Simulation summary

DFT-LDA run on Hf3STe3Se2 (P1) (remark: doubtful: it includes the strain energy of another functional's geometry) finished: formation energy referenced to the R3 phases of Hf3SSe5 and Hf3STe5 = 6.929 meV/atom